Formula & Case & Method & Remark & Result \\
\hline
cyclo-[CH(Si)CHCHCHCH] on Si-terminated Mo$_3$Si(110) & - & rev-vdW-DF2 & - & minimum Si(ads)-Si(surf) bond distance 2.46 Å; smallest bond length between Si of the adsorbate and Mo of the surface 2.48 Å; d_Si–C of the adsorbed species 1.94 Å; longest C–C bond in the adsorbed species 1.49 Å \\
gaseous SnCl4 & name: tin tetrachloride & binary-encounter-Bethe (BEB) theory on Hartree-Fock orbitals with an ωB97M-V threshold & not checked against measurements & total electron ionization cross section at 15 eV 1.37 Å²; total electron ionization cross section at 20 eV 5.22 Å²; total electron ionization cross section at 30 eV 10.3 Å²; total electron ionization cross section at 50 eV 14.3 Å²; total electron ionization cross section at 70 eV 15.0 Å²; total electron ionization cross section at 100 eV 14.3 Å² \\
amorphous oxide with a metal composition of In:Ga:Zn = 5:1:6 & O atom (bonded to 1 In and 3 Zn; 3.05 Å from the defect) at interstitial H (charge +1; as a hydroxyl; nearest metals Zn at 2.5 Å, Zn at 2.6 Å, In at 2.7 Å, In at 3.0 Å and Zn at 3.3 Å) & r²SCAN & not checked against measurements; a learned potential made the glass; without the cell's charged background, about 0.2 eV higher per unit of positive charge; with the core hole its sign may differ & initial-state oxygen 1s core-electron binding energy minus its mean value in the film without defects 0.06 eV; ΔE$_B$(O 1s, initial state) with respect to the same site in the defect-free cell 0.08 eV \\
F-covered bixbyite In$_2$O$_3$(111) with 3.4 F atoms per nm² & reaction In* + F* + CH3OH(g) → In(OCH3)* + HF(g) at a top In atom (originally bonded to 3 O and 3 F), 1.78 nm² supercell & RPBE//r2SCAN+rVV10 & not checked against measurements & reaction energy ΔE for taking up the ligand 0.26 eV \\